crystal & symmetry & system & functional & DOS near EF (about ±0.2 eV) [states/eV per atom] & Fermi velocity averaged over the Fermi surface [10⁵ m/s] & spin polarization ratio near the Fermi energy [%] & highest spin magnetic moment among all atomic sites [μ_B] \\
\hline
NiCu₂Pt & P4/mmm, No. 123 & constrained to the NiCu₂In lattice & r2SCAN meta-GGA & 1.007 & 3.234 & -50.30 & 0.522 \\